DFT-PBE predicts that Pb3SeTe2 in C2/m (C2/m order) (remark: doubtful: it includes the strain energy of another functional's geometry) has a formation energy of -0.44 eV per atom. AM05 predicts that CrCuAs in P-62m (remark: not the ground state; doubtful: it includes the strain energy of another functional's geometry) has a formation energy of 0.14 eV per atom. DFT-PBEsol gives MoNi2Sn in Fm-3m a formation energy of 0.06 eV per atom. PBE+D3 gives PbHgZnTe3 in P3m1 (remark: doubtful: it includes the strain energy of another functional's geometry) a formation energy of -0.20 eV per atom. DFT-r2SCAN predicts that W4S5Te3 in Pm (remark: doubtful: it includes the strain energy of another functional's geometry) has a formation energy of -0.55 eV per atom. DFT-PBE gives TiIrSi2 in P4/mmm a formation energy of -0.51 eV per atom. DFT (LDA) gives WZ InP a formation energy of -0.21 eV per atom. Experiment gives InP (F-43m) a formation enthalpy of -22.3 kcal/mol (298 K). DFT-PBEsol predicts that MgZn2O3 in Cmc2_1 has a formation energy of -1.90 eV per atom.